Simulation summary

formula, symmetry, theory, formation energy [eV/atom], experiment
Mn6TiGe6, "Immm, No. 71", r2SCAN, -0.20, -
VTl2CsO4, "Imm2, No. 44", r²SCAN+rVV10, -1.92, -
mercury selenide, "C2/c, No. 15", optB86b-vdW, -0.11, "HgSe (α, F-43m): formation enthalpy = -60 kJ/mol (298.15 K, third-law evaluation, gas flow vapour pressure)"
Th9B2C4, P2/m, r2SCAN, -0.34, -